r2SCAN meta-GGA gives K2TeBrCl5 in I4mm (ε_[100] = +1.2%, uniaxial) an E_strain of 0.238 meV per atom and a σ_uniaxial (tensile > 0) of 0.209 GPa.